Simulation summary

Task: estimate the r²SCAN result for SrCa4Mg in P4/mmm.
Answer: incompressibility 18 GPa

Q: What does r²SCAN give for barium lithium orthosilicate (Li₂BaSiO₄) in P6₃cm?
A: The incompressibility is 82 GPa.

Q: What does r²SCAN give for GaRh₄Sr₂Ge₃ in P-4m2?
A: The incompressibility is 116 GPa.

Q: What does r²SCAN give for HoSeO₃Cl in Pnma?
A: The incompressibility is 45 GPa.

Q: What does r²SCAN give for GaScMgS₄ in Pnma?
A: The incompressibility is 65 GPa.

Task: estimate the r²SCAN+rVV10 result for ordered W₀.₅Mo₀.₅Se₂ in P-6m2.
Answer: incompressibility 51 GPa

Task: estimate the r²SCAN+rVV10 result for BiZnAg in C2/m.
Answer: incompressibility 58 GPa

Q: What does r²SCAN+U give for Sr₂CoO₆H₆ in P2₁/c?
A: The incompressibility is 59 GPa.